Task: estimate the r2SCAN+rVV10 result for the band of the wag of CH2 bonded to C and N (mixed with the umbrella of CH3 bonded to C; the lower in wavenumber of 2 such; one mode per cell) at the reacting site after the step O-H* + SiMe3(NEt2) → O-SiMe2(NEt2)* + CH4 on hydroxylated α-cristobalite SiO2(101) (single silanols, 4.9 OH/nm²) (1.6 nm² cell) (remark: not checked against measurements; the product may have lower forms).
Answer: IR intensity per cell from the dynamic dipole normal to the surface 1.0 km/mol

Task: estimate the rev-vdW-DF2 result for the band of the scissor of NH2 bonded to Mo and N (one mode per cell) at the reacting site after the step N2H4 → NHNH2* + H* (N2H4 dissociates at a bond to H) on (2×1)-O on Mo(110), 0.5 ML, threefold hollow adsorption (1.1 nm² cell) (remark: not checked against measurements; the product may have lower forms).
Answer: IR intensity per cell from the dynamic dipole normal to the surface 17 km/mol

Q: What does r2SCAN+rVV10 give for the band of the C-C stretch of CH3 bonded to C (mixed with the rock of CH3 bonded to C; skeletal bend at C bonded to three C and N; the highest in wavenumber of 3 such; 4 modes per cell) at the reacting site after the step N-H* + Mo(NtBu)2(NMe2)2 → N-Mo(NtBu)2(NMe2)* + HNMe2 on β-Si3N4(0001) with 6.0 NH2 and 6.0 NH per nm² (1.5 nm² cell) (remark: not checked against measurements; the product may have lower forms)?
A: The IR intensity per cell from the dynamic dipole normal to the surface is 10 km/mol.

Task: estimate the GGA-PBEsol result for the band of the O-H stretch of hydrogen-bonded OH bonded to two Al (the lower in wavenumber of 2 such; one mode per cell) at the reacting site before the step O-H* + O-Hf(OH)3* → (O)2Hf(OH)2* + H2O (earlier: HfCl4 binds at O-H and loses Cl as HCl, then H2O replaces the grafted group's Cl with OH, releasing HCl (three times)) on hydroxylated α-Al2O3(0001) surface with 15.3 bridging OH groups per nm² (1.4 nm² cell) (remark: not checked against measurements; rough, from few k-points).
Answer: per-cell infrared absorption intensity summed over x and y in the surface plane 650 km/mol

Task: estimate the rev-vdW-DF2 result for the band of the bend of OH bonded to Al and Hf (the lower in wavenumber of 2 such; one mode per cell) at the reacting site after the step O-H* + Hf(NMe2)4 → O-Hf(NMe2)3* + HNMe2 on AlN(10-10), with one OH on each top Al and one H on each top N (0.9 nm² cell) (remark: not checked against measurements; the product may have lower forms; less sure, as it couples to atoms that were held).
Answer: IR intensity per cell from the dynamic dipole normal to the surface 0.7 km/mol

Task: estimate the r2SCAN+rVV10 result for the band of the bend of H bonded to two Si (mixed with the bend of SiH bonded to two Si; the higher in wavenumber of 2 such; one mode per cell) at the reacting site after the step Cl* + H* → HCl(g) (with both atoms from the first of two neighbouring top atoms that aren't dimerised (SiH-Cl and SiH-H); each site atom also has an outer H) on otherwise H-covered Si(001)-2×1 (2.4 nm² cell) (remark: not checked against measurements; the product may have lower forms).
Answer: IR intensity per cell from the dynamic dipole normal to the surface 0.7 km/mol

Task: estimate the rev-vdW-DF2 result for the band of the symmetric C-H stretch of CH2 bonded to C and Zn (one mode per cell) at the reacting site before the step O-H* + O-ZnEt* → (O)2Zn* + C2H6 (earlier: ZnEt2 binds at O-H and loses Et as C2H6) on a-InGaZnO4 surface at a coverage of 6.9 OH/nm² (1.2 nm² cell) (remark: not checked against measurements; one small patch, and a learned potential made the glass).
Answer: IR intensity per cell from the dynamic dipole normal to the surface 6.8 km/mol

Q: What does r2SCAN+rVV10 give for the band of the Ge-H stretch of GeH bonded to two Ge (one mode per cell) at the reacting site after the step H* + H* → H2(g) (with both atoms from the first of two neighbouring top atoms that aren't dimerised (GeH-H and GeH-H); each site atom also has an outer H) on H/Ge(001)-(2×1) (2.6 nm² cell) (remark: not checked against measurements; the product may have lower forms)?
A: The IR intensity per cell from the dynamic dipole normal to the surface is 24 km/mol.

Q: What does rev-vdW-DF2 give for the band of the symmetric Ir-N stretch of NH2 bonded to two Ir (2 modes per cell) at the reacting site after the step N2H4 → NH2* + NH2* (N2H4 dissociates at its N-N bond) on bare Ir(111) (1.0 nm² cell) (remark: not checked against measurements; the product may have lower forms)?
A: The IR intensity per cell from the dynamic dipole normal to the surface is 0.1 km/mol.

Task: estimate the GGA-PBEsol result for the band of the Hf-O stretch of OH bonded to two Hf (mixed with the bend of OH bonded to two Hf; 2 modes per cell) at the reacting site after the step O-H* + TaCl5 → O-TaCl4* + HCl on hydroxylated monoclinic HfO2(-111), with 2.3 terminal OH and 2.3 bridging OH per nm² (1.3 nm² cell) (remark: not checked against measurements; the product may have lower forms; less sure, as it couples to atoms that were held).
Answer: IR intensity per cell from the dynamic dipole normal to the surface 28 km/mol